Calculated properties

* Si-N bond breaking by H2O (aqueous, Si3N4 cluster model Si(OH)$_{3}$-NH$_{2}$), 1 further explicit water, in pure water, associative path: PBE0-D3(BJ)/SMD//B3LYP-D4 (remark: this method missed its lab check; ωB97M-V's Si-N barriers are far below those from measured etch rates) Δ‡G at 25 °C (greatest increase from the reactants or any preceding local minimum) 59.2 kJ/mol, log10 of the reaction rate per bond in 1/s from the Eyring equation for pure water at 25 °C 2.4
* OH⁻ attack on a Si(OH)$_{2}$F-OSi(OH)$_{3}$ cluster representing SiO$_{2}$ with Si–O bond rupture in aqueous medium, no further explicit waters, etchant at 1 mol/L, associative path: ωB97M-V/C-PCM//B3LYP-D4 (remark: this method missed its lab check; with so few waters the separated reactants lie too high, so the etchant seems too reactive) Δ‡G at 25 °C (greatest increase from the reactants or any preceding local minimum) 37.1 kJ/mol, log10 of the per-bond transition state theory rate in s⁻¹ at 25 °C in 1 M etchant 6.3
* aqueous oxidation of the Si-Si bond of SiH2(OH)-SiH2PH2 (a cluster model of phosphorus-doped silicon) by peracetic acid, 3 further explicit waters, etchant at 1 mol/L, multistep oxidation: ωB97M-V/SMD//B3LYP-D4 (remark: this method missed its lab check) Δ‡G at 25 °C (greatest increase from the reactants or any preceding local minimum) 83.7 kJ/mol, log10 of the per-bond transition state theory rate in s⁻¹ at 25 °C in 1 M etchant -1.9, log k$_{2}$ (Eyring, per bond, k$_{2}$ in M⁻¹ s⁻¹, 25 °C, infinite dilution) -1.9
* F⁻-induced Si–N bond scission in the SiCN model cluster Si(NH$_{2}$)$_{3}$-NHCH$_{3}$ in water, 3 further explicit waters, etchant at 1 mol/L, associative path: PBE0-D3(BJ)/SMD//B3LYP-D4 (remark: this method missed its lab check; ωB97M-V's Si-N barriers are far below those from measured etch rates) Δ‡G at 25 °C (greatest increase from the reactants or any preceding local minimum) 75.3 kJ/mol, log10 of the per-bond transition state theory rate in s⁻¹ at 25 °C in 1 M etchant -0.4
* wet-etch reaction in which liquid water breaks the Si-Si bond of silicon modeled as a Si(SiH$_{3}$)$_{2}$(OH)-SiH$_{3}$ cluster, 6 further explicit waters, in pure water, an alternative to the lowest path found, associative path: ωB97M-V/SMD//B3LYP-D4 (remark: this method missed its lab check) Δ‡G at 25 °C (greatest increase from the reactants or any preceding local minimum) 102.7 kJ/mol
* rupture of the Ge–H bond in GeH(GeH$_{3}$)F-H (a cluster representing germanium) on reaction with OH⁻ in aqueous medium, 3 further explicit waters, etchant at 1 mol/L, associative path: LC-ωPBE-D3(BJ)/SMD//B3LYP-D4 (remark: this method missed its lab check; rough, as its top isn't a saddle; ωB97M-V's barriers for Ge and SiGe are far above those from measured etch rates) Δ‡G at 25 °C (greatest increase from the reactants or any preceding local minimum) 102.7 kJ/mol, log10 of the per-bond transition state theory rate in s⁻¹ at 25 °C in 1 M etchant -5.2
* aqueous cleavage of the Ga-O bond of [Ga(OH)3-OSi(OH)3]⁻ (a cluster model of a silicate of Ga) by H2O2 (keeping its O-O bond), 3 further explicit waters, etchant at 1 mol/L, a path on which the metal first binds the new group: r2SCAN-D4/SMD//B3LYP-D4 (remark: this method missed its lab check; the metal has fewer neighbors than in many solids, so may react far more easily than its film; the metal may hold too few waters; ωB97M-V's barriers on metals are below measured ones; forms with a further bridge, which can be much lower, were left out) Δ‡G at 25 °C (greatest increase from the reactants or any preceding local minimum) 53.0 kJ/mol, log10 of the per-bond transition state theory rate in s⁻¹ at 25 °C in 1 M etchant 3.5
* In–N bond scission in In(OH)F(H$_{2}$O)-NHIn(OH)$_{2}$(H$_{2}$O), a molecular model of InN, via acidic hydrolysis with H$_{3}$O⁺ in water, 3 further explicit waters, etchant at 1 mol/L, hydrolysis: LC-ωPBE-D3(BJ)/SMD//B3LYP-D4 (remark: this method missed its lab check; the metal has fewer neighbors than in many solids, so may react far more easily than its film; the metal may hold too few waters; ωB97M-V's barriers on metals are below measured ones; forms with a further bridge, which can be much lower, were left out) Δ‡G at 25 °C (greatest increase from the reactants or any preceding local minimum) 75.8 kJ/mol, log10 of the per-bond transition state theory rate in s⁻¹ at 25 °C in 1 M etchant -0.5
* aqueous cleavage of the In-O bond of In(OH)2(H2O)-OZn(OH)(H2O)2 (a cluster model of an oxide of In, Ga, Zn or Sn, such as IGZO or ITO) by water, 3 further explicit waters, in pure water, hydrolysis: PBE0-D3(BJ)/SMD//B3LYP-D4 (remark: this method missed its lab check; the metal has fewer neighbors than in many solids, so may react far more easily than its film; the metal may hold too few waters; ωB97M-V's barriers on metals are below measured ones; forms with a further bridge, which can be much lower, were left out) Δ‡G at 25 °C (greatest increase from the reactants or any preceding local minimum) 38.9 kJ/mol, log10 of the reaction rate per bond in 1/s from the Eyring equation for pure water at 25 °C 6.0
* the aqueous cleavage of the Si-P bond of SiH2(OH)-PH2 (a cluster model of phosphorus-doped silicon) by OH⁻, 3 further explicit waters, etchant at 1 mol/L, associative path: ωB97M-V/C-PCM//B3LYP-D4 (remark: this method missed its lab check) Δ‡G at 25 °C (greatest increase from the reactants or any preceding local minimum) 54.4 kJ/mol, log10 of the per-bond transition state theory rate in s⁻¹ at 25 °C in 1 M etchant 3.3
* aqueous oxidation of the Si-C bond of Si(OH)3-CH3 (a cluster model of a low-k organosilicate) by peracetic acid, 3 further explicit waters, etchant at 1 mol/L, multistep oxidation: ωB97M-V/C-PCM//B3LYP-D4 (remark: this method missed its lab check; probably too high, as this functional overestimates saddles with a long O-O bond) Δ‡G at 25 °C (greatest increase from the reactants or any preceding local minimum) 171.7 kJ/mol, log10 of the per-bond transition state theory rate in s⁻¹ at 25 °C in 1 M etchant -17.3
* H$_{2}$O$_{2}$ oxidation of the Ge–Ge linkage of Ge(OH)$_{3}$-GeH$_{3}$ (a molecular model of germanium) in water, 3 further explicit waters, etchant at 1 mol/L, multistep oxidation: ωB97M-V/SMD//B3LYP-D4 (remark: this method missed its lab check; ωB97M-V's barriers for Ge and SiGe are far above those from measured etch rates) Δ‡G at 25 °C (greatest increase from the reactants or any preceding local minimum) 125.1 kJ/mol, log10 of the per-bond transition state theory rate in s⁻¹ at 25 °C in 1 M etchant -9.1, log k$_{2}$ (Eyring, per bond, k$_{2}$ in M⁻¹ s⁻¹, 25 °C, infinite dilution) -9.1
* the aqueous cleavage of the Si-Ge bond of Si(OSiH3)2(GeH3)-GeH3 (a cluster model of SiGe under its native oxide) by HF, 3 further explicit waters, etchant at 1 mol/L, associative path: PBE0-D3(BJ)/SMD//B3LYP-D4 (remark: this method missed its lab check; ωB97M-V's barriers for Ge and SiGe are far above those from measured etch rates) Δ‡G at 25 °C (greatest increase from the reactants or any preceding local minimum) 68.0 kJ/mol, log10 of the per-bond transition state theory rate in s⁻¹ at 25 °C in 1 M etchant 0.9
* the aqueous cleavage of the Si-O bond of Si(OH)3-OSn(OH)3 (a cluster model of a silicate of Sn) by acid hydrolysis with H3O⁺, 3 further explicit waters, etchant at 1 mol/L, associative path: LC-ωPBE-D3(BJ)/SMD//B3LYP-D4 (remark: this method missed its lab check; the metal has fewer neighbors than in many solids, so may react far more easily than its film; the metal may hold too few waters; forms with a further bridge, which can be much lower, were left out) Δ‡G at 25 °C (greatest increase from the reactants or any preceding local minimum) 60.4 kJ/mol, log10 of the per-bond transition state theory rate in s⁻¹ at 25 °C in 1 M etchant 2.2
* Si–Si scission by aqueous HF/H$_{3}$O⁺ in Si(SiH$_{3}$)F$_{2}$-SiH$_{3}$ (Si cluster model), 3 further explicit waters, etchant at 1 mol/L, its parts already together, an alternative to the lowest path found, direct path with no adduct: PBE0-D3(BJ)/SMD//B3LYP-D4 (remark: this method missed its lab check) Δ‡G at 25 °C (greatest increase from the reactants or any preceding local minimum) 122.0 kJ/mol
* the aqueous cleavage of the Si-C bond of Si(OH)3-CH2SiH3 (a cluster model of SiC or SiCO) by water, 2 further explicit waters, in pure water, direct path with no adduct: ωB97M-V/SMD//B3LYP-D4 (remark: this method missed its lab check) Δ‡G at 25 °C (greatest increase from the reactants or any preceding local minimum) 191.4 kJ/mol, log10 of the reaction rate per bond in 1/s from the Eyring equation for pure water at 25 °C -20.7